First-principles data

According to r2SCAN, Hf3As3Te [I-43m] has a formation energy per atom of -1.04 eV atom⁻¹.
According to r2SCAN, MnFe$_{2}$Co$_{3}$ [No. 123] has a largest local moment of 3.34 μB, a μ_0M_s of 2.36 T, a spin polarization ratio at the Fermi energy (absolute value) of 78 % and a lowest energy among non-FM spin configurations, referenced to FM of 183 meV per magnetic atom.
At the the study of doping limits (r²SCAN+rVV10, against HSE06's band edges) level, ScInSe$_{3}$ [No. 36] shows an n-type doping limit below the conduction band minimum of -0.29 eV and a p-type doping limit relative to the valence band maximum of 0.25 eV.
According to derived from a search for surface states (r²SCAN), pseudowollastonite-type BaGeO$_{3}$ (remark: may differ on a face or cut of like energy) has a surface-to-bulk band gap ratio (semilocal DFT) of 81 %.
At the BEEF-vdW level, Ca$_{2}$NiAu [No. 38] (compare: mixture) shows an energy of formation ΔE$_{f}$ at the BEEF-vdW level of -0.481 eV atom⁻¹, a BEEF-vdW ensemble spread in E$_{form}$ of 0.187 eV atom⁻¹, an ensemble error estimate for the energy with respect to the mixture of competing phases of 37 meV per atom and a fraction of ensemble samples in which its formation from the competing phases is energetically favourable of 8 %.
At the r2SCAN level, the (100) surface of CuAl5O8 [F-43m] shows an ionisation energy of 3.07 eV.
At the QSGW level, NaSr$_{6}$O$_{6}$F [No. 148] shows a minimum direct band gap (QSGW) of 7.58 eV.
At the r²SCAN+rVV10 level, Cs$_{2}$Sc$_{9}$Te$_{12}$ [No. 162] shows a bulk elastic modulus of 38 GPa.
According to r2SCAN, monoclinic Ga2S3 [Cc] has a theoretical energy band gap of 2.46 eV. In the lab, it shows a band gap of 2.8 eV.
According to r2SCAN, W$_{3}$ZnC$_{2}$N$_{2}$ [No. 194] has a mass per unit volume of 13.71 g/cm³, a formation energy with respect to competing phases of 16 meV per atom, a cohesive energy of 6.57 eV atom⁻¹ and a total DOS at the Fermi energy of 0.09 per eV per atom.
According to the study of doping limits (r²SCAN, against HSE06's band edges), fergusonite LuNbO4 [C2/c] has an n-type doping limit below the conduction band minimum of 0.51 eV and a p-type doping limit relative to the valence band maximum of 1.33 eV.
At the r2SCAN level, ordered ZrVGe$_{0.75}$Si$_{0.25}$ [No. 63] shows a shear modulus G of 85 GPa and an elastic modulus (E) of 210 GPa.
According to r²SCANh, Mg$_{7}$Be$_{8}$InS$_{16}$ [No. 3] has a volume of 18.4 Å³/atom.
According to r2SCAN, Al$_{15}$WO$_{24}$ [No. 155] has a shear modulus G of 155 GPa and an elastic modulus (E) of 387 GPa.
At the r2SCAN level, Li$_{2}$Pt$_{6}$Ru$_{3}$IrO$_{12}$ [No. 149] shows a mass per unit volume of 11.68 g/cm³, a formation energy with respect to competing phases of 52 meV per atom, a cohesive energy of 5.00 eV atom⁻¹ and a total DOS at the Fermi energy of 0.32 per eV per atom.
According to r2SCAN, Nb$_{5}$GaGe$_{3}$ [No. 193] has a magnetic moment of 0.00 μB per atom.
According to r2SCAN, Zn$_{9}$B$_{2}$N$_{8}$ [No. 198] has a bulk elastic modulus of 124 GPa.
At the r2SCAN level, a (1 0 0)-oriented Nb$_{10}$ZnAl$_{4}$ surface [No. 10] shows a surface energy of 2.36 J/m2.
According to r2SCAN, PbAl$_{2}$O$_{4}$ [No. 40] has a shear modulus G of 41 GPa and an elastic modulus (E) of 105 GPa.
At the G0W0@r²SCAN (with r²SCAN's spin-orbit coupling added) level, RbIn$_{4}$As$_{3}$S$_{2}$ [No. 115] shows a theoretical smallest direct gap from G0W0 with spin-orbit coupling of 1.07 eV and a theoretical E$_{g}$,dir − E$_{g}$ (G0W0+SOC) of 0.00 eV.
At the r2SCAN level, KSc$_{5}$As$_{4}$Te$_{2}$ [No. 164] shows a volume of 23.9 Å³/atom.
At the r2SCAN level, a (1 1 2)-oriented LaPtIn$_{2}$ surface [No. 63] shows a surface energy of 0.89 J/m2.
At the r2SCAN level, Re10OsC3N2 [P-6m2] shows a formation energy per atom of -0.07 eV atom⁻¹.
According to r2SCAN, a (1 5 0)-oriented ordered MgTe$_{0.08}$S$_{0.92}$ surface [No. 71] (remark: perhaps lowered by a distortion) has a surface energy of 0.38 J/m2.